{"compound": "KNpCl6", "space_group": "P-31c", "method": "r2SCAN+rVV10", "hole mass (in the ab plane) [m_e]": 23}
{"compound": "PrBi2O4Cl", "space_group": "P4/mmm", "method": "DFT-r2SCAN", "hole mass (in the ab plane) [m_e]": 0.98, "hole mass (along c) [m_e]": 2.1}
{"compound": "Sc(IO3)3", "space_group": "R-3", "method": "r2SCAN+rVV10", "hole mass (in the ab plane) [m_e]": 8.1, "hole mass (along c) [m_e]": 6.3}
{"compound": "Mg(SH)Cl", "space_group": "P63mc", "method": "r2SCAN+rVV10", "hole mass (in the ab plane) [m_e]": 1.5, "hole mass (along c) [m_e]": 40}
{"compound": "Cs2U3HfO12", "space_group": "R-3m", "method": "DFT-r2SCAN", "hole mass (in the ab plane) [m_e]": 7.9, "hole mass (along c) [m_e]": 0.91}
{"compound": "LuSCl", "space_group": "Pmmn", "method": "r2SCAN+rVV10", "hole mass (along a) [m_e]": 0.55, "hole mass (along b) [m_e]": 0.59}
{"compound": "C5H8N4OS", "space_group": "P21/c", "method": "r2SCAN+rVV10", "hole mass (along a) [m_e]": 6.4, "hole mass (along b) [m_e]": 7.6, "hole mass (along c) [m_e]": 31}
{"compound": "LiAmTi2O6", "space_group": "Pmc21", "method": "DFT-r2SCAN", "hole mass (along b) [m_e]": 19, "hole mass (along c) [m_e]": 42}
{"compound": "NpOI", "space_group": "P4/nmm", "method": "r2SCAN+rVV10", "hole mass (in the ab plane) [m_e]": 6.2}
{"compound": "Cs2TiO(P2O7)", "space_group": "Pnma", "method": "DFT-r2SCAN", "hole mass (along b) [m_e]": 2.7}
{"compound": "ZnZrNb2O8", "space_group": "P2", "method": "DFT-r2SCAN", "hole mass (along b) [m_e]": 2.4, "hole mass (at 5° from [101]) [m_e]": 2.7, "hole mass (at 8° from [10−1]) [m_e]": 13}
{"compound": "Y2MgVO6", "space_group": "P21/c", "method": "r2SCAN+U", "hole mass (along a) [m_e]": 9.2, "hole mass (along b) [m_e]": 13}
{"compound": "Cs3AgHg2Cl8", "space_group": "P-3m1", "method": "r2SCAN+rVV10", "hole mass (in the ab plane) [m_e]": 1.8, "hole mass (along c) [m_e]": 13}
{"compound": "Sr2GeF8", "space_group": "C2/m", "method": "DFT-r2SCAN", "hole mass (along c) [m_e]": 1.2}
{"compound": "TlPbScCl6", "space_group": "P-31c", "method": "r2SCAN+rVV10", "hole mass (in the ab plane) [m_e]": 1.1, "hole mass (along c) [m_e]": 3.4}
{"compound": "Pd3P2S8", "space_group": "P-3m1", "method": "r2SCAN+rVV10", "hole mass (in the ab plane) [m_e]": 1.6, "hole mass (along c) [m_e]": 2.1}
{"compound": "Ca5GeSb2", "space_group": "Pnma", "method": "r2SCAN+rVV10", "hole mass (along a) [m_e]": 0.29, "hole mass (along c) [m_e]": 1.1, "hole mass (along b) [m_e]": 3.2}
{"compound": "Cs3ScPu2Se6", "space_group": "C2/m", "method": "r2SCAN+rVV10", "hole mass (along b) [m_e]": 0.35, "hole mass (at 4° from a) [m_e]": 0.91, "hole mass (at 4° from the normal to the ab plane) [m_e]": 10}
{"compound": "Pr2ZrS5", "space_group": "Pnma", "method": "DFT-r2SCAN", "hole mass (along c) [m_e]": 0.47, "hole mass (along b) [m_e]": 0.67, "hole mass (along a) [m_e]": 1.1}
{"compound": "TbCmV2O8", "space_group": "I-4m2", "method": "DFT-r2SCAN", "hole mass (in the ab plane) [m_e]": 24, "hole mass (along c) [m_e]": 5.8}
{"compound": "Na2NiInF7", "space_group": "Pnma", "method": "r2SCAN+U", "hole mass (along b) [m_e]": 3.1, "hole mass (along a) [m_e]": 16, "hole mass (along c) [m_e]": 30}
{"compound": "LaBi2O4I", "space_group": "P4/mmm", "method": "DFT-r2SCAN", "hole mass (in the ab plane) [m_e]": 0.59}
{"compound": "Ca5(PO4)3F", "space_group": "P63/m", "method": "DFT-r2SCAN", "hole mass (in the ab plane) [m_e]": 16, "hole mass (along c) [m_e]": 6.9}
{"compound": "Na3Sc3MoO8", "space_group": "C2/m", "method": "r2SCAN+U", "hole mass (at 5° from a) [m_e]": 29, "hole mass (along b) [m_e]": 33}
{"compound": "CuNpO4", "space_group": "P21/c", "method": "DFT-r2SCAN", "hole mass (at 17° from the normal to the bc plane) [m_e]": 2.5, "hole mass (along b) [m_e]": 3.4, "hole mass (at 17° from c) [m_e]": 4.5}
{"compound": "K2YNb5O15", "space_group": "Cmmm", "method": "DFT-r2SCAN", "hole mass (along c) [m_e]": 1.1, "hole mass (along a) [m_e]": 4.1}
{"compound": "CaAgScCl6", "space_group": "P-31c", "method": "r2SCAN+rVV10", "hole mass (in the ab plane) [m_e]": 1.9, "hole mass (along c) [m_e]": 1.6}
{"compound": "CsKSeS", "space_group": "P3m1", "method": "r2SCAN+rVV10", "hole mass (in the ab plane) [m_e]": 14, "hole mass (along c) [m_e]": 1.4}
{"compound": "RbH2PO2", "space_group": "Pnma", "method": "DFT-r2SCAN", "hole mass (along a) [m_e]": 2.9, "hole mass (along b) [m_e]": 13, "hole mass (along c) [m_e]": 22}
{"compound": "K3PS4", "space_group": "Pnma", "method": "r2SCAN+rVV10", "hole mass (along b) [m_e]": 1.6, "hole mass (along a) [m_e]": 2.5, "hole mass (along c) [m_e]": 3.0}
{"compound": "Yb2(CN2)3", "space_group": "R-3c", "method": "DFT-r2SCAN", "hole mass (in the ab plane) [m_e]": 3.0, "hole mass (along c) [m_e]": 1.3}
{"compound": "AgCuAl2Se4", "space_group": "I-42m", "method": "DFT-r2SCAN", "hole mass (in the ab plane) [m_e]": 1.0, "hole mass (along c) [m_e]": 0.96}